DFT results

At the r2SCAN+U level, Pu2NCl3 [#45] shows a formation energy relative to the convex hull of 0.0 meV/atom and a density of 7.14 g/cm^3.
At the r²SCAN level, BaSrIn2 [#25] shows an ε2 at 0.5 eV excluding the intraband (Drude) term of 18, an ε2 at 0.75 eV excluding the intraband (Drude) term of 26, an ε2 at 1 eV excluding the intraband (Drude) term of 30, an ε2 at 1.25 eV excluding the intraband (Drude) term of 26, an ε2 at 1.5 eV excluding the intraband (Drude) term of 18 and an ε2 at 2 eV excluding the intraband (Drude) term of 19.
According to r²SCAN, Sc2PdGe2 [#12] has a saturation magnetisation μ_0M_s of 0.056 T and a Fermi-level spin polarization of 43 %.
According to r²SCAN, BaMgAg4In2 [#166] has an energy width ΔE of the hyperbolic window of 0.00 eV and an interband ε2 averaged over 800–2500 nm of 34.
According to r²SCAN, MgSO3 [#148] has a dNN(S–O) of 1.54 Å and a dNN(Mg–O) of 2.07 Å.
According to r2SCAN+U, Tb2ZnMnO6 [#14] has an average atomic basin volume of terbium from Bader analysis of 13.2 Å³, an average atomic basin volume of zinc from Bader analysis of 8.2 Å³, an average atomic basin volume of manganese from Bader analysis of 6.5 Å³ and an average atomic basin volume of oxygen from Bader analysis of 11.6 Å³.
According to r²SCAN, Rh2O3 [#167] has a n(Rh 4d) per atom summed over filled states of 7.3, a mean energy of the filled rhodium 4d states measured from the valence band edge of -2.68 eV, a n(O 2p) per atom summed over filled states of 4.8 and a mean energy of the filled oxygen 2p states measured from the valence band edge of -5.31 eV.
At the r²SCAN level, Sr2Zn3InGa4 [#115] shows an electronic density of states at the Fermi level N(EF) of 0.29 per eV per atom.
According to r2SCAN+U, Cd2MnNpO6 [#148] has a conduction-band effective mass of 3.20 m0.
According to r²SCAN, Zr2Sb [#189] has a dNN(Zr–Sb) of 2.82 Å.
According to r2SCAN+U, SrMnIrO6 [#149] has a hole eff. mass (ab plane) of 2.4 m0 and a mh* (∥ c) of 20 m0.
At the r2SCAN+rVV10 level, Ba3NbP4 [Pnma] shows a Ba-5d N(EF) per eV per Ba atom of 0.063, a Nb-4d N(EF) per eV per Nb atom of 0.31 and a P-3p N(EF) per eV per P atom of 0.091.
At the r²SCAN level, Hf2V3Fe [P63/mmc] shows an electronic density of states at the Fermi level N(EF) of 0.78 per eV per atom.
According to r2SCAN+rVV10, C18H16N2S2 [P21/c] has a mh* along b of 3.9 m0, an a-axis hole effective mass of 5.2 m0 and a mh* (⊥ ab plane) of 36 m0.
According to r²SCAN, CsAu(IO3)4 [#5] has an n-type DOS effective mass of 10 m0, a Nc at 300 K of 8.2e+20 cm⁻³, an E_CB2 − E_CB1 of 1.18 eV, an effective mass of holes of 13 m0, a mh* (DOS) of 11 m0 and a valence band effective density of states Nv at 300 K of 9.2e+20 cm⁻³.
According to r2SCAN+U+rVV10, V3WO4(PO4)4 [#3] has a volume per atom of 11.0 A^3/atom.